Hf(HCl)Cp2NCl adsorbed on Hf/N-terminated HfN(100) by rev-vdW-DF2 (remark: some starts fell apart, so it may be short-lived) → longest Hf-Cl bond length in the adsorbate 3.06 angstrom, Cl–H bond length in the adsorbate 1.37 angstrom, Hf–N bond length in the adsorbate 1.88 angstrom
HfSiO4 (I41/amd, tetragonal), manganese incorporated on the hafnium sublattice (Mn_{Hf}), charge +1, spin 2, about Cs symmetry, nucleus: O with 1 Si at 1.65 Å, 1 Mn at 1.90 Å and 1 Hf at 2.38 Å, 1.9 Å from the atom with the most spin by r²SCAN on HSE06 geometries (remark: the ground state is unsure) → eQV_zz/h at the ¹⁷O nucleus -5.04 MHz, local spin population from Voronoi analysis 0.028 electrons
reaction AlH3(N(CH3)3)* → AlH2(N(CH3)3)* + H* on Al-terminated θ-CuAl2(001) precovered with 2.2 Me-amd per nm², 1.83 nm² cell, Me-amd: N,N'-dimethylacetamidinate by rev-vdW-DF2 (remark: this method missed its lab check on clean surfaces' barriers; the layer has a lower arrangement that the search missed; the layer rearranges into a higher form than its reference, and a lower one may exist) → activation energy from the adsorbed reactant 0.86 eV, ETS relative to the gas-phase reactant -0.28 eV
rutile TiO2, manganese incorporated on the titanium sublattice (Mn_{Ti}), charge 0, spin 3/2, about D2h symmetry, nucleus: Ti with 6 O at 1.93 to 1.99 Å, 2.93 Å from the atom with the most spin, mean of 2 alike by HSE (remark: hardly checked against measurements for such a metal) → ⁴⁷Ti isotropic hyperfine coupling constant -2.06 MHz, ⁴⁷Ti anisotropic hyperfine coupling b (A∥ = a + 2b) -0.28 MHz
amorphous Ga2O3, O atom (bonded to 3 Ga; 2.48 Å from the defect) at an O vacancy holding one H (charge -1; as H on metal; the missing O was bonded to 3 Ga; nearest metals Ga at 1.9 Å, Ga at 2.0 Å, Ga at 2.2 Å, Ga at 3.0 Å and Ga at 3.2 Å) by r²SCAN (remark: not checked against measurements; a learned potential made the glass; metals trap two of the electrons; without the cell's charged background, about 0.2 eV higher per unit of positive charge; with the core hole its sign may differ) → O 1s BE shift (initial state only) vs. mean O BE of the defect-free film -0.44 eV, initial-state O 1s core-level shift (CLS) from the same atom's binding energy in the pristine structure 0.27 eV
hydroxylated α-cristobalite SiO2(101) (single silanols, 4.9 OH/nm²), band of the bend of OH bonded to Si (mixed with the Si-O stretch of OH bonded to Si; motion of the slab's own bonds; the higher in wavenumber of 2 such; 2 modes per cell) at the reacting site before the step O-SiMe3* + HfCl4 → O-HfCl3* + SiMe3Cl (earlier: SiMe3(NMe2) binds at O-H and loses NMe2 as HNMe2), in-plane cell area of 1.6 nm² by rev-vdW-DF2 (remark: not checked against measurements) → infrared intensity per cell for polarization perpendicular to the surface 14 km/mol
amorphous Si3N4 (NH2: 4.3 nm⁻², NH: 4.3 nm⁻²), C atom (bonded to 2 H and 2 C; one of 2 alike) of intact adsorbed BuNH2, adsorption density 0.86 nm⁻² by HSE06 ΔSCF on r²SCAN+rVV10 geometries (remark: not checked against measurements; one small patch, and a learned potential made the glass; the surface is metastable, as it has a lower form; a bond of the surface opens) → core-level C 1s binding-energy shift (relative to C bonded to 2 H and 2 C in gaseous BuNH2, a mean over 2 such atoms) -0.41 eV
fluorinated bixbyite In2O3(111), with 3.4 F per nm², ligand transfer F* + Al(CH3)3 → CH3* + AlF(CH3)2, which hands CH3 to a top In atom (originally bonded to 3 O and 3 F; already with 1 CH3 in place of as many F), 1.78 nm² cell by rev-vdW-DF2//r²SCAN+rVV10 (remark: not checked against measurements; other bonds change too) → reaction energy ΔE = E(separated products) − E(separated reactants) -0.29 eV, energy change from the separated reactants to the products as adsorbed, desorption not included -2.37 eV, E_des of the gaseous product 2.08 eV
Ti2AlN (P63/mmc), B trapped at a vacancy of N by RPBE on rescaled r²SCAN geometries (remark: not checked against measurements) → log₁₀(N_vac/N_host) for a trapped B fraction of 0.5 at T = 100 °C -38.0, log₁₀(N_vac/N_host) for a trapped B fraction of 0.5 at T = 400 °C -21.1, log₁₀(N_vac/N_host) for a trapped B fraction of 0.5 at T = 800 °C -13.2
F_O in amorphous In-Ga-Zn-O (In:Ga:Zn = 3:1:1), oxygen site, original nearest neighbors: Ga 1.87 Å, In 2.18 Å, In 2.25 Å, In 2.30 Å by HISS (remark: a learned potential made the glass; not checked against measurements; one site in one model) → Fermi level, counted upwards from the conduction band minimum, at which the ion takes two electrons and parts into a neutral O vacancy and a distant ion (charge +1) 0.41 eV
polar orthorhombic (Pca21) Hf0.5Zr0.5O2 with C on 3.12% of the anion sites and compensating vacancies on 3.12% of the O sites, stress-free, one quasi-random Hf16Zr16C2O60 cell, lowest unconstrained path found for polarization reversal in 32 formula units by GGA-PBEsol (remark: not checked against measurements) → switching barrier Eb 44.3 meV per formula unit
bare Mo(110), C atom (bonded to 3 H and C; one of 2 alike) of intact adsorbed Hf(MeCp)2Me(OMe), coverage 0.65 per nm² by RPBE ΔSCF on r²SCAN+rVV10 geometries (remark: its lab check passed, but had no case like this; partly dissociated, with a bond stretched by over 18%; at best metastable, as a reacted form is lower) → C 1s core-level binding energy relative to EF (calibrated against one experimental peak) 285.06 eV
reaction Rh(cod)(Cp)* → Rh(cyclo[CH2CH2CHCHCH2CHCHCH])(Cp)* + H* on Rh(211) precovered with 1.1 (Cp) per nm², 1.78 nm² cell, cod: 1,5-cyclooctadiene by harmonic transition-state theory on RPBE//rev-vdW-DF2 (remark: an adsorbate's ring lies on the surface, and has nearly left its metal; may be too fast, as any rise to the separated fragments isn't counted; the reactant is unbound in this method, so this means little) → log10 of the forward rate coefficient in s⁻¹ at 200 °C 8.3, log10 of the forward rate coefficient in s⁻¹ at 300 °C 9.2, log10 of the forward rate coefficient in s⁻¹ at 400 °C 9.8
Pt_Hf substitutional defect in amorphous Hf41Si11N48, mean value over the sites sampled by PBEsol on r²SCAN geometries (remark: not checked against measurements; a learned potential made the glass; some hops differ from the host atom's; some hops don't start from their lowest state; some hops end in hardly any well; sites were chosen for an easy hop of the host's atom) → vacancy-hop activation energy relative to Hf self-diffusion (migration barrier difference minus binding energy) -0.07 eV
amorphous gallium-zinc oxide (5:1 Ga:Zn), Ga atom (bonded to 5 O at 1.88 to 1.98 Å), defect-free, melt-quenched sample 3 by r²SCAN (remark: such values missed their lab check; a learned potential made the glass) → gallium-71 quadrupolar coupling C_Q 24.6 MHz, quadrupolar asymmetry 0.51
MgO (Fm-3m), Na on Mg's site next to Ti on Mg's site, charge 0, spin 1/2, about Cs symmetry, nucleus: Na with 6 O at 2.19 to 2.24 Å, part of the defect, 2.97 Å from the atom with the most spin by r²SCAN on HSE06 geometries (remark: the isotropic part lacks core polarization) → ²³Na isotropic hyperfine coupling constant -0.28 MHz, ²³Na dipolar hyperfine coupling T (A∥ = a_iso + 2T) 0.78 MHz
H-passivated Si(100)-2×1 surface made up of H–Si–Si–H dimers, band of the Ru-C stretch of CH bonded to two C and Ru (mixed with the skeletal bend at CH bonded to two C and Ru; one mode per cell) at the reacting site after the step Si-H* + Ru(EtCp)(dmpd) → Si-Ru(EtCp)* + Hdmpd (dmpd = 2,4-dimethylpentadienyl), in-plane cell area of 1.2 nm² by GGA-PBEsol (remark: the product may have lower forms) → bond length averaged over the stretching bonds 2.135 angstrom
zinc-blende GeSi, cobalt incorporated on the silicon sublattice (Co_{Si}), modeled as ordered, uncharged defects at 1E20/cm³, 1 unpaired e⁻ each by PBEsol (partly with r²SCAN force constants) + T-matrix and Boltzmann transport (remark: the same calculation in r2SCAN missed its lab check; leaves out scattering by the defect's spin or reorientation; rough, as its electronic state depends on the k-points; the real, disordered material conducts heat much less well) → kL (T = 200 K) 41.2 W m⁻¹ K⁻¹, kL (T = 400 K) 25.4 W m⁻¹ K⁻¹, kL (T = 600 K) 19.4 W m⁻¹ K⁻¹
reaction Pt(CH3)3(Cp)* → Pt(CH2)(CH3)2(Cp)* + H* on Pt(111) by RPBE//rev-vdW-DF2 (remark: this method puts whole depositions too far uphill; an adsorbate's ring lies on the surface, and has nearly left its metal) → reaction energy at infinite separation of the adsorbed species -0.58 eV
fluorinated α-Al2O3(0001), with 15.3 bridging F per nm², recoil ejection of O from the surface, kick 25° from the outward normal at a random open azimuth to the O atom, which has 4 O-Al bonds to the surface and lies 2.07 Å below the highest atom, 1.37 nm² cell at 0 K, one trajectory after a recoil of 20.51 eV by r²SCAN molecular dynamics → oxygen height increase Δh at 67.84 fs 3.56 angstrom, oxygen height increase Δh at 85.84 fs 4.07 angstrom, oxygen height increase Δh at 103.58 fs 4.56 angstrom
low-density a-InGaZnO4 (ρ = 5.24 g/cm³), O atom (neighbours Ga at 1.83 Å (which has 4 O), Zn at 1.93 Å (4 O), Zn at 1.95 Å (4 O)), quenched, defect-free, sample ID 8, 1 eV broadening applied, energy calibrant: measured ZnO peak by r²SCAN with half a core hole (remark: not checked against measurements; a learned potential made the glass) → maximum cross-section σ_max of the 1st of 2 O K-edge absorption peaks 1.21 Mb, absolute height of the 2nd of 2 peaks in the oxygen K-edge absorption spectrum 0.57 Mb
surface reaction Si3H8* ⟶ SiH3SiH2SiH2* + H* over Si-terminated MnP-type RhSi (011) (b < a < c) bearing 12.6 Si per nm² of precoverage, in-plane cell area 1.58 nm² by rev-vdW-DF2 (remark: the search may have missed a lower arrangement of the layer) → Si-H bond length in the transition state (breaking bond) 1.68 angstrom, absolute value of the transition-state imaginary frequency, frozen slab 218 1/cm, total net Bader charge of the adsorbed species in the TS geometry -0.22 e, change in forward activation energy on including zero-point energy -0.07 eV
interstitial O atom beneath the Cu(100) surface, weakest-bound of 3 O_ads per cell (5.1 nm⁻²) taken to its lowest-energy O_sub site ≤ 2.15 Å deep, the rest remaining O_ads by RPBE on rescaled rev-vdW-DF2 geometries (remark: the same calculation in rev-vdW-DF2 missed its lab check on pure metals) → ΔE relative to on-surface O 1.27 eV
amorphous Zn2SiO4, reaction Si-O + CH3OH → Si-OCH3 + H-O of one molecule with one Si-O bond, at one 1.66 Å bond picked for a low transition state and for a low product, with the attacked Si bonded to 4 O, and the leaving O to 1 Si and 2 Zn at angles of 125° and 130° to the bond by PBE0-D3(BJ) on r²SCAN+rVV10 geometries (remark: a learned potential made the glass) → calculated Γ-point band gap of the cell before the molecule is introduced 4.85 eV, calculated zone-centre energy gap of the cell before the neighbouring molecule reacts 4.77 eV, calculated product-state energy gap of the cell at the Gamma point 4.91 eV